Task: estimate the ωB97M-V//r2SCAN+rVV10 result for the reaction SiCl4(g) → SiCl3* + Cl* (dissociative adsorption; SiCl3 goes to the C atom and Cl to the Si atom) at an atom of a step's edge and a top atom bonded to it (bare Si and bare C) on otherwise H-passivated 4H-SiC(000-1) surface with bilayer-high steps (surface cell area 2.62 nm²) (remark: r2SCAN+rVV10 missed its lab check on barriers).
Answer: activation energy from the adsorbed state 0.11 eV, TS energy vs. separated reactants -0.41 eV, reverse activation energy 3.19 eV and effective energy barrier (largest climb from any state to any later state on the path) 0.11 eV

Q: What does HSE06-D3(BJ)//r2SCAN+rVV10 give for the ligand transfer O* + NbF5 → O-NbF4* + F*, which hands F to a top Ti atom (originally bonded to 5 O) on bare anatase TiO<sub>2</sub>(101) (surface unit cell of 1.55 nm²) (remark: not checked against measurements; a higher saddle may lie on the way)?
A: The activation energy from the adsorbed state is 0.37 eV, the E<sub>TS</sub> relative to the separated reactants is -1.66 eV and the reverse activation energy is 0.22 eV.